At the HISS+SOC level, Fr4ZnAs2 (R-3m) (on the lattice of Fr4ZnP2) (remark: without LO-TO splitting) shows a highest phonon wavenumber at q = 0 (without LO–TO splitting) of 340 cm-1.
At the r2SCAN+D3(BJ) level, AlLuO3 (P-6m2) (remark: without LO-TO splitting) shows a highest phonon wavenumber at q = 0 (without LO–TO splitting) of 780 cm-1.
At the PET-OMat-S (machine-learned potential) level, RbNaLi2Te2 (P4mm) (remark: without LO-TO splitting) shows a highest phonon wavenumber at q = 0 (without LO–TO splitting) of 332 cm-1.
At the r2SCAN meta-GGA level, Sc3Zn2Ga (P-3m1) (remark: without LO-TO splitting) shows a highest phonon wavenumber at q = 0 (without LO–TO splitting) of 237 cm-1.